Calculated properties

1. dried amorphous SiO2, with strained, exposed Si and 1.4 free OH per nm², reaction O-H* + WF6 → O-WF5* + HF (first ligand exchange), 1.45 nm² supercell: r²SCAN+rVV10 (remark: one patch of a glass that a learned potential made; charges from the smooth valence density) Bader charge on the reacting O atom in the transition state -1.37 e, Bader charge on the reacting H atom in the transition state 0.72 e, Bader charge on the reacting W atom in the transition state 3.38 e, Bader charge on the reacting F atom in the transition state -0.71 e